First-principles data

Q: What does r2SCAN shifted to the HSE06 gap give for KZn2AcF8 (I-4, no. 82)?
A: The refractive index at long wavelengths is 1.47, the electronic permittivity is 2.15, the refractive index at 589 nm is 1.47, the birefringence at long wavelengths is 0.003, the birefringence at 589 nm is 0.004 and the Abbe number is 95.